1. LuFeNO (P4/mmm, No. 123), (110) surface, film thickness 4.6 Å: PBEsol workfunction 2.97 eV
2. Hf₂NiGeSi, (010)-oriented slab, around 8 Å in thickness, indices relative to the ordered structure's axes: PBEsol workfunction 4.40 eV
3. MgNbOsGa (F4̄3m, No. 216), (110) surface, film thickness 19.9 Å: HISS+SOC workfunction 4.35 eV
4. Ni6SiS2 (I4mm), (100) surface, 5.2 Å film: SG4 workfunction 4.72 eV